Calculated properties

rVV10 predicts that P$_3$Sb (P1) has a density of states within about 0.4 eV of the Fermi level of 0.225 states/eV per atom and a highest zone-centre vibration of the computed cell of 389.4 cm⁻¹.

LDA (VWN) predicts that MnGaSn (I4mm) (+1.5% biaxial strain in the (001) plane, other dimensions held) has a density of states within about 0.4 eV of the Fermi level of 0.743 states/eV per atom and a largest spin moment on one atom of 3.264 μB.

HISS predicts that C$_2$TaW$_2$ (C2/m) has a density of states within about 0.4 eV of the Fermi level of 0.290 states/eV per atom.

DFT (PBEsol) predicts that Ba3InO5 (I4/mcm) has a density of states within about 0.4 eV of the Fermi level of 1.039 states/eV per atom, a shear modulus (Hill average) of 28.42 GPa, a Young's modulus (Hill average) of 75.15 GPa, an elastic constant C11 of 103.6 GPa, an elastic constant C12 of 45.30 GPa and an elastic constant C13 of 53.15 GPa.